Calculated properties

According to r²SCAN+rVV10, lone tin adatom on suspended monolayer 1H-WS$_{2}$ with a tungsten monovacancy (remark: not checked against measurements; a trap on the path costs more to leave; leaving the opening costs more) has a barrier to pass through the sheet from where it lands of 1.09 eV.